(-111)-oriented monoclinic HfO2 with a bare surface, band of the antisymmetric deformation of CH3 bonded to N (8 modes per cell) at the reacting site after the step SiMe2(NMe2)2 → SiMe2(NMe2)* + NMe2*, cell covering 1.3 square nanometres by GGA-PBEsol (remark: not checked against measurements; the product may have lower forms; rough, from few k-points) → IR intensity per cell summed over both in-plane directions 83 km/mol
In-Ga-Zn oxide (amorphous, 1:1:2 metal atomic ratio), Zn atom (bonded to 4 O; 2.34 Å from the defect) at interstitial H (charge -1; as H on metal; nearest metals Ga at 1.7 Å, Zn at 1.8 Å, Zn at 2.3 Å, Ga at 2.4 Å and Ga at 3.5 Å) by HSE06 on r²SCAN geometries (remark: such values missed their lab check; a learned potential made the glass; usually not the lowest form at this charge) → QCC C_Q for Zn-67 -18.1 MHz
*(CH3)3CNH2 → *CH3C(CH2)(CH3)NH2 + *H on CH2CHCHCH2*-precovered Ru(0001), 2.0 CH2CHCHCH2* nm⁻², 1.02 nm² of surface per periodic cell by harmonic transition-state theory on r²SCAN+rVV10//rev-vdW-DF2 (remark: the same calculation in rev-vdW-DF2 missed its lab check on clean surfaces' barriers; may be too fast, as any rise to the separated fragments isn't counted) → log10 of the rate constant of the forward reaction in s⁻¹ at 200 °C 6.7, log10 of the rate constant of the forward reaction in s⁻¹ at 300 °C 7.7, log10 of the rate constant of the forward reaction in s⁻¹ at 400 °C 8.5
amorphous InGaO_x (In/Ga = 3/1), O atom (bonded to 3 In and 1 Ga; 3.17 Å from the defect) at an O vacancy with one H 2.3 Å away (charge -1; as H on metal; the missing O was bonded to 4 In; the metals nearest to the vacant site are Ga at 1.6 Å, In at 2.2 Å, In at 2.3 Å, In at 2.6 Å and In at 3.7 Å) by r²SCAN (remark: not checked against measurements; a learned potential made the glass; it may ionize in a larger cell; metals trap two of the electrons, and in HSE06 such forms are almost never as stable as charge +1; without the cell's charged background, about 0.2 eV higher per unit of positive charge; with the core hole its sign may differ) → initial-state O 1s binding energy relative to the average for oxygen in the defect-free film 0.21 eV, change in the atom's initial-state O 1s binding energy on introducing the defect -0.23 eV
the fourth transition state in the aqueous cleavage of the Si-H bond of SiH(NH2)2-H (a cluster model of hydrogen-rich nitride or polysilazane) by water, 3 further explicit waters, in pure water, associative path; at this point: Si-O forms and 2 H transfers by ωB97M-V/SMD//B3LYP-D4 → WBI(Si–H_leaving) 0.85, IAO charge on the central Si atom 1.25 e, q_IAO(leaving H) -0.23 e, Wiberg bond order of the Si–O bond being formed 0.18
niobium diboride (NbB2) (P6/mmm), Cl at a vacancy trap on the B sublattice, Cl 1-fold coordinated to B, vacancy creation included, Cl from HCl precursor giving off H2, B removed to its elemental phase by RPBE on rescaled r²SCAN geometries (remark: not checked against measurements; the real crystal is probably full of vacancies, unlike this ideal one) → solution energy without ZPE correction 9.15 eV, solution energy including r2SCAN zero-point energy 9.16 eV
8-formula-unit BaTiO3 perovskite supercell with 1 Na substituted for Ba and 1 Ta for Ti, one quasirandom supercell, relaxed to zero stress, Cm, pseudocubic axes chosen so that a ≤ b ≤ c by PBEsol on r²SCAN+rVV10 geometries (remark: not checked against measurements) → mean Born dynamical charge of oxygen in the a direction -3.01 e, average Born effective charge of O along the b axis -3.01 e, mean O Born charge Z* parallel to the c axis -3.00 e
reaction Si2H6* → 2 SiH3* on Co/Si-terminated CoSi(100) precovered with 0.6 iPr-dad per nm², 1.56 nm² cell, iPr-dad: 1,4-diisopropyl-1,4-diazabutadiene by rev-vdW-DF2 (remark: this method missed its lab check on clean surfaces' barriers; the clean surface's value is doubtful; the clean surface's cell may differ in width) → difference in gas-referenced transition-state energy between the covered and clean surfaces (covered − clean) 0.07 eV
MFM capacitor at V = 0 (film: Pca21 Hf0.5Zr0.5O2 (001), both electrodes: TiN (111) with Ti termination), 8 cation planes thick, ordered alloy, rock-salt TiN strained to fit the film, abrupt single-domain model, polarization counted from cubic fluorite, with La in place of all the outermost cations and 1/2 O removed for each outermost cation at its top interface, at the bottom electrode by PBEsol on r²SCAN+rVV10 geometries (remark: the same calculation in r2SCAN+rVV10 missed its lab check; sensitive to spin; includes any change in the interface's bonding) → Δφ_Bn on switching P from pointing toward the electrode to pointing away from it 0.50 eV
transition state in the aqueous cleavage of the Ge-Ge bond of Ge(GeH3)(OH)2-GeH3 (a cluster model of germanium) by water, no further explicit waters, etchant at 1 mol/L, direct path with no adduct; at this point: Ge-O forms, Ge-Ge breaks and H transfer by ωB97M-V/SMD//B3LYP-D4 → Wiberg index of the scissile Ge–Ge bond to the leaving group 0.23, IAO charge on the central Ge atom 1.26 e, q_IAO(leaving Ge) -0.33 e, Wiberg bond order of the Ge–O bond being formed 0.44
the gas-phase protolysis GaF3 + PH3 → Ga(PH2)F2 + HF by ωB97M-V//ωB97X-D3(BJ) → Eckart κ(T) for the highest transition state at T = 100 °C 2.3, Eckart κ(T) for the highest transition state at T = 200 °C 1.7, Eckart κ(T) for the highest transition state at T = 300 °C 1.4, Eckart κ(T) for the highest transition state at T = 400 °C 1.3
Gd,Si-codoped polar orthorhombic (Pca2_1) HfO2 with Gd on 12.5% and Si on 6.25% of the cation sites and compensating vacancies on 3.12% of the O sites, fully relaxed, one Hf26Gd4Si2O62 SQS, lowest unconstrained polarization switching pathway found for 32 f.u. by GGA-PBEsol (remark: not checked against measurements; the polar phase is strongly distorted; the path passes a structure below both polar states) → polarisation switching barrier 18.7 meV per formula unit
α-cristobalite SiO2(101) surface with 4.9 single silanol groups per nm², band of the skeletal bend at CH bonded to two C and Ru (mixed with the bend of CH bonded to two C and Ru; skeletal bend at Ru bonded to five C and two O; the higher in wavenumber of 2 such; one mode per cell) at the reacting site before the step O-Ru(C5H5)* + HCOOH → O-Ru(O2CH)* + CpH (earlier: RuCp2 binds at O-H and loses Cp as CpH), cell covering 1.6 square nanometres by GGA-PBEsol (remark: not checked against measurements; rough, from few k-points) → IR intensity per cell summed over both in-plane directions 12 km/mol
surface reaction BH2N(C(CH3)(NCH3))(CH3)(ads) → Me-amd(ads) + BH2(ads) on Co(0001), Me-amd: N,N'-dimethylacetamidinate by RPBE//rev-vdW-DF2 (remark: a lower, chelated state may have been missed) → intrinsic activation energy of the surface step, from the adsorbed reactant 0.85 eV
amorphous phase of InGaZnO4 (270 K/ps quench), hydroxyl's O at interstitial H (charge +1) by HSE06 on r²SCAN geometries (remark: such values missed their lab check; a learned potential made the glass; some sites include a lasting rearrangement of the glass) → average absolute ¹⁷O quadrupole coupling constant C_Q for the 6 sites where O is bonded to 1 In and 2 Zn 5.48 MHz
gaseous AlF(OH)2, name: fluorodihydroxoaluminium by binary-encounter-Bethe (BEB) theory on Hartree-Fock orbitals with an ωB97M-V threshold (remark: this method missed its lab check) → peak electron-impact total ionization cross section (TICS) 6.58 Å²
Al substituting for Co at the coincidence interface of B20 CoSi(001) with Ti-terminated TiN(111), A = 1.15 nm² per solute, coincidence lattice of 6:15 surface meshes, azimuthal rotation 0°, TiN strained by 1.5% and -2.4% by r²SCAN (remark: this method missed its lab check; an idealized interface, with no sites tried inside the TiN; r2SCAN probably overstates its magnetism; the host has moments that may be an artifact; the interface was relaxed in a higher electronic state; the conductor would break within itself first) → free-surface minus interface segregation energy per solute atom (Rice-Wang, negative = embrittling), with the solute on the TiN fracture surface 1.01 eV, change in work of separation per unit area, solute on the TiN fracture surface 0.14 J/m2
ZB gallium arsenide, silicon dopant on an arsenic site adjacent to an interstitial lithium atom (Si_As–Li_i), charge 0, C3v symmetry, local vibrational mode: the highest of 4, shared by the defect's Si and Li by PBEsol at r²SCAN's lattice → harmonic wavenumber for a supercell of 64 lattice sites with single-k-point sampling 441 cm⁻¹
gaseous Co(CF3)(CO)3⁻, doublet, anion of: tricarbonyl(trifluoromethyl)cobalt by ωB97X-D3(BJ) → shortest central atom–ligand distance d(Co–C) 1.782 Å, maximum Co–C distance (central atom to ligand) 2.027 Å, minimum C-Co-C angle 101 °, largest C–Co–C bond angle 135 °
diamond cubic silicon (Fd-3m), gold on a lattice site adjacent to an interstitial iron atom (Au_Si–Fe_i), charge -1, spin 2, about Cs symmetry, nucleus: Si with 3 Si at 2.34 to 2.39 Å, 1 Au at 2.44 Å and 1 Fe at 2.63 Å, 2.63 Å from the atom with the most spin, mean of 2 alike by HSE (remark: the ground state is unsure) → local spin population from Voronoi analysis 0.139 electrons, PAW-sphere s spin population of the atom 0.011 electrons, PAW-sphere p spin population of the atom 0.050 electrons, N_d↑ − N_d↓ in the atom's PAW sphere 0.003 electrons
Aurivillius-phase strontium bismuth tantalate (Cmc21), sodium dopant on a strontium site (Na_Sr) by r²SCAN with HSE06 band edges (remark: this method missed its lab check) → highest stable defect charge state 1 e, lowest stable charge state -1 e
near-interface H interstitial in SiO2/Si(110), in a-SiO2, 4.4 Å from interface 1, bonded to 1 O when q = +1 and to 1 Si when q = -1, E_F − E_VBM(Si) = 0, H2 molecular reference by r²SCAN (remark: one site in one model; its rebonding leaves an atom further out short of a bond; not checked against measurements) → ΔH_f (q = -1) 1.53 eV
Pt(MeCp)Me3 adsorbed on bare GaN(10-10), coverage 1.01 per nm², intact by r²SCAN+rVV10 (remark: partly dissociated, with a bond stretched by over 18%; at best metastable, as a reacted form is lower in r2SCAN+rVV10) → shortest adsorbate–surface Pt–N distance 2.39 Å, shortest adsorbate–surface C–Ga distance 2.08 Å, largest Δr(Pt–C) upon adsorption 1.981 Å, largest adsorption-induced change in C-C bond length 0.051 Å, largest Δr(C–H) upon adsorption 0.013 Å
the reaction CH3CH(CH3)OH* → CH3C(CH3)OH* + H* on Rh(111) precovered with 1.9 (MeCp) per nm², 1.57 nm² cell by harmonic transition-state theory on rev-vdW-DF2 (remark: this method missed its lab check on clean surfaces' barriers; any barrier to entering the layer is left out; may be too fast, as any rise to the separated fragments isn't counted) → log10 of the reactive sticking probability at 300 °C, assuming no blocking by the layer -3.3
non-crystalline HfO2 layer over a non-crystalline SiO2 underlayer, added O atom (bonded to 1 O at 1.32 Å and 1 Hf at 2.42 Å with an angle of 70°; 0.6 Å into the amorphous HfO2 from the interface) at interstitial O (charge +1; spin moment 1 μB; 0.6 Å into the amorphous HfO2 from the interface) in a stack by HSE (remark: one small model of the interface; a lower structure may be missing) → ground-state O partial charge from intrinsic atomic orbitals -0.11 e
cubic BAs, Cu on B's site, net spin 1 μB at charge -1 and 0 μB at charge -2 by DD-r²SCAN (remark: such barriers missed their lab check, and real ones can be far lower) → electron capture barrier E_b (classical, CCD, initial charge state q = -1) 1.95 eV, Marcus barrier for electron capture in charge state -1 1.40 eV, Marcus activation energy for hole capture by the defect in charge state -2 1.98 eV
amorphous Ga-Zn oxide (Ga:Zn = 5:1), O atom (bonded to 2 Ga and 1 Zn; 3.29 Å from the defect) at an O vacancy with one H 2.4 Å away (charge -1; as H on metal; the missing O was bonded to 2 Ga and 1 Zn; the metals nearest to the vacant site are Ga at 1.5 Å, Zn at 1.7 Å, Ga at 2.1 Å, Ga at 2.6 Å and Ga at 2.9 Å) by HSE06 on r²SCAN geometries (remark: such values missed their lab check; a learned potential made the glass; metals trap two of the electrons) → NQCC C_Q for ¹⁷O 5.86 MHz
carbon (C) (Fd-3m), antimony on a lattice site (Sb_C), charge 0, spin 1/2, about C3v symmetry, nucleus: Sb with 7 C at 1.87 to 2.58 Å, part of the defect and with the most spin by DD-PBE0 on HSE06 geometries (remark: the cell is far too small for this state; the isotropic part lacks core polarization) → ¹²¹Sb isotropic hyperfine parameter a 62.7 MHz, anisotropic HFCC A_dip(¹²¹Sb) (with A∥ = A_iso + 2A_dip) 53.4 MHz
RhF2(ads) on (Al,Rh)-terminated RhAl(110) with Al(CH3)(ads) already present at 5.9 nm⁻², 1.01 nm² of surface per periodic cell by rev-vdW-DF2 (remark: the layer rearranges into a higher form than its reference, and a lower one may exist) → shortest Rh(adsorbate)–Rh(surface) bond length 2.80 Å, shortest Rh-Al distance (adsorbate Rh, surface Al) 2.88 Å, shortest F-Al distance (adsorbate F, surface Al) 1.82 Å, longest intra-adsorbate Rh-F bond length 2.07 Å
clean β-Mo2N (001) surface, ordered monolayer of the phosphonic acid C12H27O3P (R-PO(OH)2 → RPO3H* + ½ H2, R = dodecyl), molecular coverage 3.69 nm⁻², 2 per periodic cell by r²SCAN+rVV10 on rev-vdW-DF2 geometries (remark: not checked against measurements; r2SCAN+rVV10's magnetism here may be an artefact) → WF of the uncoated surface 3.80 eV
reaction [NiI(H2O)5]⁺ + I⁻ ⇌ [NiI2(H2O)4] + H2O in aqueous solution by ωB97M-V/SMD//B3LYP-D4 with 12 explicit outer waters (remark: this method missed its lab check; the method's mean absolute error on like measurements is 2.5 log units) → base-10 logarithm of the binding constant K at 25 °C -3.1, Δ_rG° at 25 °C 17.5 kJ mol⁻¹
w-aluminum nitride, interstitial oxygen atom (O_i), spin state with total moment 1 μB for defect charge -1 and 0 μB for defect charge -2, metastable form of the defect at charge -1 by DD-r²SCAN (remark: one charge is never the lowest (negative U); such barriers missed their lab check, and real ones can be far lower) → electron capture barrier E_b (classical, CCD, initial charge state q = -1) 0.50 eV, Marcus barrier for electron capture in charge state -1 0.99 eV